Computed values

tetragonal MgZn2Se3 in I-4m2, neutral point defect Va_{Mg}, 30-atom supercell, referenced to the pure elements
functional: DFT (PBEsol)
formation energy: 4.54 eV

monoclinic Ca2OsInO6 in P21/c, neutral point defect Va_{Ca}, 40-atom supercell, referenced to the pure elements
functional: MS-B86bl
remark: not the ground state; doubtful: it includes the strain energy of another functional's geometry
formation energy: 5.89 eV

La2Pd4NiSb3 in P-4m2, neutral Ni-on-Sb antisite (5-fold site), 30-atom cell, from the pure elements
functional: optB88-vdW
remark: doubtful: it includes the strain energy of another functional's geometry
formation energy: 1.93 eV

hexagonal ScNi2Al3 in P63/mmc, neutral point defect Al_{Ni}, 48-atom supercell, referenced to the pure elements
functional: hybrid DFT (HSE06)
remark: doubtful: it includes the strain energy of another functional's geometry
formation energy: 1.16 eV

monoclinic La4SnAsS2 in P2/m, neutral point defect H_{i}, 32-atom supercell, referenced to the pure elements
functional: hybrid DFT (HSE06)
remark: doubtful: it includes the strain energy of another functional's geometry
formation energy: -0.18 eV

orthorhombic BaGa2Si2 in Cmcm, neutral point defect O_{i}, 30-atom supercell, referenced to the pure elements
functional: hybrid DFT (HSE06)
remark: doubtful: it includes the strain energy of another functional's geometry
formation energy: -3.42 eV

orthorhombic TiCo2NiSi2 in Pmn21, neutral point defect Va_{Co} (4-fold site), 24-atom supercell, referenced to the pure elements
functional: DFT-LDA
remark: doubtful: it includes the strain energy of another functional's geometry
formation energy: 1.65 eV

tetragonal LaCu4AsP2 in P4/nmm, neutral point defect Cu_{La}, 32-atom supercell, referenced to the pure elements
functional: hybrid DFT (HSE06)
remark: doubtful: it includes the strain energy of another functional's geometry
formation energy: 4.82 eV

triclinic PbCdSeTe in P1, neutral point defect Te_{Cd} (site 2 of 3), 36-atom supercell, referenced to the pure elements
functional: r²SCAN+rVV10
remark: doubtful: it includes the strain energy of another functional's geometry
formation energy: 1.67 eV

tetragonal CuAl2Se4 in P-42m, neutral point defect Va_{Se}, 28-atom supercell, referenced to the pure elements
functional: DFT-LDA
formation energy: 1.94 eV

In7GaAs5Sb3 in R3m, neutral Ga-on-In antisite (site 1 of 7), 48-atom cell, from the pure elements
functional: hybrid DFT (HSE06)
remark: doubtful: it includes the strain energy of another functional's geometry
formation energy: 0.09 eV

monoclinic Mg3Cu8Zn in Cm, neutral point defect Zn_{Cu} (site 2 of 6), 36-atom supercell, referenced to the pure elements
functional: hybrid DFT (HSE06)
remark: doubtful: it includes the strain energy of another functional's geometry
formation energy: -0.11 eV

cubic In3Sn in Pm-3m, neutral point defect Va_{In}, 32-atom supercell, In-rich conditions
functional: DFT (PBEsol)
remark: doubtful
formation energy: 0.33 eV

tetragonal MgIr2In in P4/mmm, neutral point defect Ir_{In}, 32-atom supercell, referenced to the pure elements
functional: DFT (PBEsol)
formation energy: 1.43 eV

SnGe2STe2 in P3m1, neutral Sn vacancy, 24-atom cell, from the pure elements
functional: MACE-MPA-0 (machine-learned potential)
formation energy: 0.44 eV

triclinic SrGe2O5 in P-1, neutral point defect Va_{Sr}, 48-atom supercell, referenced to the pure elements
functional: DFT (r2SCAN)
formation energy: 10.59 eV

cotunnite-type calcium hydride in Pnma, neutral point defect He_{i}, 24-atom supercell, Ca-rich conditions
functional: TPSS
remark: doubtful: it includes the strain energy of another functional's geometry
formation energy: 1.39 eV

Sc5Cu2 in C2/c, neutral He interstitial, 28-atom cell, Sc-rich
functional: hybrid DFT (HSE06)
remark: doubtful: it includes the strain energy of another functional's geometry
formation energy: 1.73 eV

triclinic Bi5SbSe2Te7 in P1, neutral point defect Bi_{i}, 30-atom supercell, referenced to the pure elements
functional: r²SCAN+rVV10
remark: doubtful: it includes the strain energy of another functional's geometry
formation energy: 2.22 eV

tetragonal TaFePt14 in P4/mmm, neutral point defect Va_{Pt} (site 3 of 5), 32-atom supercell, referenced to the pure elements
functional: r²SCAN+rVV10
remark: doubtful: it includes the strain energy of another functional's geometry
formation energy: 2.12 eV

monoclinic HfTa7C8 in P2/m, neutral point defect Hf_{Ta} (site 5 of 5), 32-atom supercell, referenced to the pure elements
functional: DFT (PBEsol)
formation energy: -0.76 eV

monoclinic Cs2AsTe3 in P21/c, neutral point defect Va_{As}, 24-atom supercell, referenced to the pure elements
functional: SevenNet-l3i5 (machine-learned potential)
remark: doubtful: it relaxed to a cell whose proportions differ from the given one's by over 8%
formation energy: 0.20 eV

monoclinic HgZn7SeTe7 in Pm, neutral point defect Hg_{Zn} (site 2 of 7), 32-atom supercell, referenced to the pure elements
functional: PET-OMat-S (machine-learned potential)
formation energy: 0.81 eV

trigonal NbW3MoC5 in P3m1, neutral point defect Va_{Mo}, 40-atom supercell, referenced to the pure elements
functional: DFT (PBEsol)
formation energy: 6.30 eV

trigonal InGa5Al2N8 in P3m1, neutral point defect Al_{i}, 48-atom supercell, referenced to the pure elements
functional: MACE-MPA-0 (machine-learned potential)
formation energy: 3.90 eV

trigonal Y6PdBi2 in P31m, neutral point defect Va_{Y} (11-fold site), 27-atom supercell, referenced to the pure elements
functional: PET-OMat-S (machine-learned potential)
formation energy: 1.65 eV

monoclinic CuIn5Se8 in C2, neutral point defect Va_{Se} (site 3 of 4), 28-atom supercell, referenced to the pure elements
functional: WC
remark: doubtful: it includes the strain energy of another functional's geometry
formation energy: 1.49 eV

tetragonal BaLa4 in I4/mmm, neutral point defect Va_{La} (next to 4 Ba and 8 La), 25-atom supercell, La-rich conditions
functional: OFR2
remark: doubtful: it includes the strain energy of another functional's geometry
formation energy: 1.40 eV

orthorhombic CuRh2Sn2 in Pmma, neutral point defect Sn_{i}, 30-atom supercell, referenced to the pure elements
functional: N12
remark: doubtful: it includes the strain energy of another functional's geometry
formation energy: -0.19 eV

tetragonal Ru2GaP in P4/mmm, neutral point defect Va_{Ga}, 32-atom supercell, referenced to the pure elements
functional: DFT (r2SCAN)
formation energy: 1.25 eV

BaCaCuBiO5 in P4mm, neutral Ca-on-Ba antisite, 36-atom cell, from the pure elements
functional: SCAN+rVV10
remark: doubtful: it includes the strain energy of another functional's geometry
formation energy: 0.40 eV

vacancy-ordered double perovskite rubidium hexaiodotellurate in P4/mnc, neutral point defect Va_{Rb}, 36-atom supercell, referenced to the pure elements
functional: PET-OMat-S (machine-learned potential)
formation energy: 3.40 eV